First-principles data

With hybrid DFT (HSE06), we obtain for Mg₂CdZnSe₄ [I-42m] an ion-clamped dielectric constant of 5.08, a refractive index (RI) of 2.25, a linear birefringence of 0.029, a sub-gap reflectivity R of 0.148 and an αel of 28.2 Å³ per formula unit.

Calculations on BaYFe2O5 [P4/mmm] with r2SCAN+U and PBEsol+U (remark: has imaginary modes) yield an ion-clamped dielectric constant of 11.8, a refractive index (RI) of 3.43, a linear birefringence of 1.896, a sub-gap reflectivity R of 0.301, an αel of 21.5 Å³ per formula unit and a frequency of the highest polar LO mode of 629 1/cm.

With r2SCAN+rVV10 and HSE06, we obtain for BaSr₂MnSe₄ [Cmcm] (remark: has imaginary modes) an ion-clamped dielectric constant of 4.98, a refractive index (RI) of 2.23, a linear birefringence of 0.026, a sub-gap reflectivity R of 0.145, an αel of 32.6 Å³ per formula unit and a frequency of the highest polar LO mode of 253 1/cm.

With hybrid DFT (HSE06), we obtain for MnHfSnO₆ [P4₂nm] an ion-clamped dielectric constant of 5.15, a refractive index (RI) of 2.27, a linear birefringence of 0.135, a sub-gap reflectivity R of 0.151 and an αel of 14.1 Å³ per formula unit.

With DFT (r2SCAN), we obtain for CsB₃H₈ [Cmcm] an ion-clamped dielectric constant of 2.50, a refractive index (RI) of 1.58, a linear birefringence of 0.048, a sub-gap reflectivity R of 0.051, an αel of 11.1 Å³ per formula unit and a frequency of the highest polar LO mode of 2567 1/cm.

With DFT (r2SCAN), we obtain for NaZnSiO₃(OH) [P2₁2₁2₁] an ion-clamped dielectric constant of 2.61, a phonon contribution to the static permittivity of 4.31, a refractive index (RI) of 1.62, a linear birefringence of 0.028, a sub-gap reflectivity R of 0.055 and an αel of 7.67 Å³ per formula unit.

With DFT (r2SCAN), we obtain for Pb₈Cd(BO₃)₆ [R-3] an ion-clamped dielectric constant of 3.98, a phonon contribution to the static permittivity of 13.4, a refractive index (RI) of 2.00, a linear birefringence of 0.147, a sub-gap reflectivity R of 0.111 and an αel of 60.6 Å³ per formula unit.

With hybrid DFT (HSE06), we obtain for U(PO₄)Cl [Cmcm] an ion-clamped dielectric constant of 3.53, a refractive index (RI) of 1.88, a linear birefringence of 0.203, a sub-gap reflectivity R of 0.093 and an αel of 11.9 Å³ per formula unit.

Calculations on Ba(NH₃)₂(BH₄)₂ [Pnc2] with hybrid DFT (HSE06) yield an ion-clamped dielectric constant of 2.45, a refractive index (RI) of 1.57, a linear birefringence of 0.010, a sub-gap reflectivity R of 0.049 and an αel of 14.1 Å³ per formula unit.

With DFT (r2SCAN), we obtain for La₃YO₆ [Ia-3] an ion-clamped dielectric constant of 3.96, a phonon contribution to the static permittivity of 12.4, a refractive index (RI) of 1.99, a linear birefringence of 0.000, a sub-gap reflectivity R of 0.110 and an αel of 20.8 Å³ per formula unit.

Calculations on beta-Zn₂V₂O₇ with hybrid DFT (HSE06) yield an ion-clamped dielectric constant of 4.35, a refractive index (RI) of 2.09, a linear birefringence of 0.065, a sub-gap reflectivity R of 0.124 and an αel of 16.8 Å³ per formula unit.

Calculations on Ag₃NiF₆ [P2₁/c] with hybrid DFT (HSE06) yield an ion-clamped dielectric constant of 3.46, a refractive index (RI) of 1.86, a linear birefringence of 0.278, a sub-gap reflectivity R of 0.091 and an αel of 14.4 Å³ per formula unit.

With r2SCAN+U and HSE06, we obtain for MnWF6 [R-3] an ion-clamped dielectric constant of 2.34, a phonon contribution to the static permittivity of 3.76, a refractive index (RI) of 1.53, a linear birefringence of 0.025, a sub-gap reflectivity R of 0.044 and an αel of 8.47 Å³ per formula unit.

Calculations on RbSc5Te8 [C2/m] with r2SCAN and r2SCAN+rVV10 yield an ion-clamped dielectric constant of 9.51, a phonon contribution to the static permittivity of 9.69, a refractive index (RI) of 3.08, a linear birefringence of 0.357, a sub-gap reflectivity R of 0.260 and an αel of 77.5 Å³ per formula unit.

With hybrid DFT (HSE06), we obtain for HoAgTe₂ [P-42₁m] an ion-clamped dielectric constant of 9.26, a refractive index (RI) of 3.04, a linear birefringence of 0.129, a sub-gap reflectivity R of 0.255 and an αel of 20.2 Å³ per formula unit.

Calculations on Ca(VO)₂(PO₄)₂ [Fdd2] with hybrid DFT (HSE06) yield an ion-clamped dielectric constant of 3.54, a refractive index (RI) of 1.88, a linear birefringence of 0.123, a sub-gap reflectivity R of 0.093 and an αel of 18.2 Å³ per formula unit.

Calculations on ScMoF₆ [Fm-3m] with r2SCAN+U and HSE06 (remark: has imaginary modes) yield an ion-clamped dielectric constant of 2.18, a refractive index (RI) of 1.48, a linear birefringence of 0.000, a sub-gap reflectivity R of 0.037, an αel of 9.08 Å³ per formula unit and a frequency of the highest polar LO mode of 670 1/cm.

Calculations on RhPS₄ [P-1] with r2SCAN and r2SCAN+rVV10 yield an ion-clamped dielectric constant of 7.06, a phonon contribution to the static permittivity of 1.45, a refractive index (RI) of 2.66, a linear birefringence of 1.127, a sub-gap reflectivity R of 0.205 and an αel of 20.6 Å³ per formula unit.

Calculations on SrBiGaO5 [C2/c] with DFT (r2SCAN) yield an ion-clamped dielectric constant of 4.30, a phonon contribution to the static permittivity of 11.5, a refractive index (RI) of 2.07, a linear birefringence of 0.069, a sub-gap reflectivity R of 0.122 and an αel of 14.5 Å³ per formula unit.

With hybrid DFT (HSE06), we obtain for SnF4 [I41/amd] an ion-clamped dielectric constant of 2.41, a refractive index (RI) of 1.55, a linear birefringence of 0.070, a sub-gap reflectivity R of 0.047 and an αel of 4.51 Å³ per formula unit.

Calculations on ZnInON [Pca21] with hybrid DFT (HSE06) yield an ion-clamped dielectric constant of 5.35, a refractive index (RI) of 2.31, a linear birefringence of 0.119, a sub-gap reflectivity R of 0.157 and an αel of 7.73 Å³ per formula unit.

With hybrid DFT (HSE06), we obtain for Zn₄TeSe₂S [I-42m] an ion-clamped dielectric constant of 6.20, a refractive index (RI) of 2.49, a linear birefringence of 0.010, a sub-gap reflectivity R of 0.182 and an αel of 28.1 Å³ per formula unit.

With hybrid DFT (HSE06), we obtain for NaSCN [Pnma] an ion-clamped dielectric constant of 2.63, a refractive index (RI) of 1.62, a linear birefringence of 0.242, a sub-gap reflectivity R of 0.056 and an αel of 6.33 Å³ per formula unit.

Calculations on BaNiN₃ [C2/m] with DFT (r2SCAN) yield an ion-clamped dielectric constant of 6.92, a phonon contribution to the static permittivity of 4.58, a refractive index (RI) of 2.63, a linear birefringence of 1.047, a sub-gap reflectivity R of 0.202 and an αel of 15.2 Å³ per formula unit.

With hybrid DFT (HSE06), we obtain for RbCdBr3 [Pnma] an ion-clamped dielectric constant of 3.36, a refractive index (RI) of 1.83, a linear birefringence of 0.047, a sub-gap reflectivity R of 0.086 and an αel of 16.2 Å³ per formula unit.

Experimentally, Cs2GeCl6 (Fm-3m) has a refractive index of 1.68 (I1_1, at 589 nm). With r2SCAN and r2SCAN+rVV10, we obtain for Cs₂GeCl₆ [Fm-3m] an ion-clamped dielectric constant of 2.89, a phonon contribution to the static permittivity of 2.09, a refractive index (RI) of 1.70, a linear birefringence of 0.000, a sub-gap reflectivity R of 0.067 and an αel of 24.1 Å³ per formula unit.

Calculations on TaO2 [I41/a] with hybrid DFT (HSE06) yield an ion-clamped dielectric constant of 6.81, a refractive index (RI) of 2.61, a linear birefringence of 0.265, a sub-gap reflectivity R of 0.199 and an αel of 5.53 Å³ per formula unit.

With r2SCAN and r2SCAN+rVV10, we obtain for Sr₂Sb₂O₂Te₃ [C2/m] an ion-clamped dielectric constant of 14.6, a phonon contribution to the static permittivity of 64.4, a refractive index (RI) of 3.82, a linear birefringence of 2.281, a sub-gap reflectivity R of 0.343 and an αel of 47.4 Å³ per formula unit.

Calculations on Ag₂ScAlTe₄ [I-4] with hybrid DFT (HSE06) yield an ion-clamped dielectric constant of 7.03, a refractive index (RI) of 2.65, a linear birefringence of 0.002, a sub-gap reflectivity R of 0.205 and an αel of 40.6 Å³ per formula unit.

Calculations on Mg2Pt3O8 [C2/m] with hybrid DFT (HSE06) yield an ion-clamped dielectric constant of 4.97, a refractive index (RI) of 2.23, a linear birefringence of 0.535, a sub-gap reflectivity R of 0.145 and an αel of 20.5 Å³ per formula unit.

Calculations on C20H18F4N2NiO6 [P-1] with hybrid DFT (HSE06) yield an ion-clamped dielectric constant of 2.53, a refractive index (RI) of 1.59, a linear birefringence of 0.220, a sub-gap reflectivity R of 0.052 and an αel of 40.4 Å³ per formula unit.

With r2SCAN and r2SCAN+rVV10, we obtain for HgAl2Te4 [I-4] an ion-clamped dielectric constant of 8.28, a phonon contribution to the static permittivity of 3.66, a refractive index (RI) of 2.88, a linear birefringence of 0.066, a sub-gap reflectivity R of 0.234 and an αel of 38.0 Å³ per formula unit.